{"compound": "ordered PtTe0.25S0.75", "space_group": "I-42m", "method": "DFT (PBEsol)", "remark": "doubtful: the cell and its end members may not have kept one structure", "energy of mixing from PtS and PtTe in the P42/mmc structure [meV/atom]": 85.13}